Compound & Symmetry & Case & Method & Remark & Result & expt. \\
\hline
dhcp Co & - & - & LDA & - & mean density of states in a window of roughly ±0.2 eV centred on E$_F$ 1.012 states/eV per atom; Fermi velocity averaged over the Fermi surface 2.892 10⁵ m/s; spin polarization near the Fermi level -50.65 %; largest on-site spin moment 1.533 μB; ΔE (vs. I4/mmm phase) -127.7 meV per atom & Co (phase not stated): ordered moment 1.71 μB (for Co, net of 3d and 4s parts, neutron diffraction) \\
Au & Im-3m & - & TPSS & - & mean density of states in a window of roughly ±0.2 eV centred on E$_F$ 0.284 states/eV per atom; Fermi velocity averaged over the Fermi surface 14.00 10⁵ m/s; structural energy difference ΔE relative to the fcc phase 24.66 meV per atom & - \\
SnTiS$_4$ & P2/m & 4 GPa & PBE+D3(BJ) & - & mean density of states in a window of roughly ±0.2 eV centred on E$_F$ 0.160 states/eV per atom & - \\
InTlSSe & P4/mmm & +3.6% equibiaxial strain in (100), other strain components zero & PW91 & - & mean density of states in a window of roughly ±0.2 eV centred on E$_F$ 0.593 states/eV per atom; Fermi velocity averaged over the Fermi surface 6.284 10⁵ m/s; energy relative to the unstrained structure 21.52 meV per atom; direction-averaged in-plane stress σ$_{ip}$ (positive for tension) 3.233 GPa & - \\
fcc Ir & Fm-3m & at 5 GPa & MS2 & - & mean density of states in a window of roughly ±0.2 eV centred on E$_F$ 0.846 states/eV per atom; Fermi velocity averaged over the Fermi surface 8.314 10⁵ m/s & - \\
AlCaLiSb$_2$ & Pmmm & - & LAK & doubtful & mean density of states in a window of roughly ±0.2 eV centred on E$_F$ 0.388 states/eV per atom & - \\
Fe & Fm-3m & - & SCAN & - & mean density of states in a window of roughly ±0.2 eV centred on E$_F$ 0.932 states/eV per atom; Fermi velocity averaged over the Fermi surface 3.540 10⁵ m/s; spin polarization near the Fermi level -54.81 % & - \\
LaTiO2S & P4/mmm & - & LDA & - & mean density of states in a window of roughly ±0.2 eV centred on E$_F$ 0.398 states/eV per atom & - \\